Calculated properties

U2Tl7KO10 in #1, N dopant on an O site; the study of a defect in DD-RSH-CAM (on r²SCAN's structures); donor ionisation energy E_C − E_D calculated with DD-RSH-CAM: 2.03 eV; E_A − E_VBM of the defect (DD-RSH-CAM): 1.22 eV; DD-RSH-CAM depth of the defect's deepest level from the nearer band edge: 1.22 eV
Ga2Ta2C(0001) in #194; r²SCAN; surface energy σ: 1.8 J m-2
Ru3Ti2Sb2 in #160; r²SCAN; formation energy from the elements: -0.6 eV/atom
lead monoxide(11-20) in #148; r²SCAN; surface energy σ: 0.2 J m-2